optB88-vdW run on ordered SnS1.25Se0.75 (space group P3m1, trigonal), Br_Se (site 3 of 3), x_Br = 16.7% (remark: doubtful) finished: net spin magnetization integrated over the cell = 0.219 μB, largest on-site spin moment = 0.062 μB
PBEsol run on PtK2F6 (space group P-3m1, trigonal), O_F, x_O = 16.7% finished: net spin magnetization integrated over the cell = 1 μB, largest on-site spin moment = 0.380 μB
HSE06 run on beta-BiI, S_I (site 2 of 2), 1/12 substitution (remark: doubtful) finished: net spin magnetization integrated over the cell = 1 μB
PBE+D3(BJ) run on MoSSe (space group P-3m1), Cl substituting for S, 1 in 8 (remark: doubtful) finished: net spin magnetization integrated over the cell = 0.119 μB, largest on-site spin moment = 0.035 μB
PBEsol run on BeSiP2 (space group R3m, rhombohedral), Vac_Be^0, 52-atom simulation cell (remark: doubtful: the moment doesn't fit the electron count, so bands are partly filled on this k-mesh) finished: net spin magnetization integrated over the cell = 0.748 μB, largest on-site spin moment = 0.075 μB
PBE run on ordered In0.5Ga0.5N (space group P3m1, trigonal), Vac_Ga^0 (site 2 of 2), 32-atom simulation cell finished: net spin magnetization integrated over the cell = 2.989 μB, largest on-site spin moment = 0.457 μB
PBE run on In2Sc4Y2CN7 (space group Fdd2, orthorhombic), distant pair (remark: doubtful: the moment doesn't fit the electron count, so bands are partly filled on this k-mesh) finished: net spin magnetization integrated over the cell = 0.857 μB, largest on-site spin moment = 0.115 μB
PBEsol run on Hf3ZrO8 (space group I-42m), neutral Hf vacancy (site 2 of 2), 48-atom cell finished: net spin magnetization integrated over the cell = 4.001 μB, largest on-site spin moment = 0.585 μB
PBE run on ordered Sc0.8In0.2N (space group Immm, orthorhombic), N_i^0, 30-atom simulation cell finished: net spin magnetization integrated over the cell = 1 μB, largest on-site spin moment = 0.218 μB
PBEsol run on TiHfSr2O6 (space group I4/m, tetragonal), N_O (6-fold site), x_N = 8.33% finished: net spin magnetization integrated over the cell = 1 μB, largest on-site spin moment = 0.451 μB
PBE run on Zn3SSe2 (space group P63mc, hexagonal), Vac_Zn^0 (next to 4 Se), 36-atom simulation cell (remark: doubtful) finished: net spin magnetization integrated over the cell = 0.343 μB, largest on-site spin moment = 0.060 μB
HSE06 run on AlLaCaO4 (space group I4mm, tetragonal), Ge_Al, 1/5 substitution (remark: doubtful) finished: net spin magnetization integrated over the cell = 0.500 μB, largest on-site spin moment = 0.091 μB
r2SCAN run on AlN (space group F-43m), neutral N vacancy, 54-atom cell finished: net spin magnetization integrated over the cell = 1 μB, largest on-site spin moment = 0.016 μB
PBEsol run on KLiSnN2 (space group P-4m2), In substituting for Sn, 16.7% In (remark: doubtful: two programs disagree under PBEsol) finished: net spin magnetization integrated over the cell = 1 μB
LDA run on Mo3WS6Se2 (space group P-6m2, hexagonal), S_Mo^0 (site 2 of 2), 36-atom simulation cell finished: net spin magnetization integrated over the cell = 0.002 μB, largest on-site spin moment = 0.001 μB
PBEsol run on SnC3O8 (space group C2), B substituting for C (site 2 of 2), 1 in 6 finished: net spin magnetization integrated over the cell = 1 μB, largest on-site spin moment = 0.127 μB